Calculated properties

HISS gives PbCdSnS₃ (space group P3m1, trigonal) (+1.5% biaxial strain in the (0001) plane) (remark: without LO-TO splitting) a top optical phonon of 253 cm⁻¹.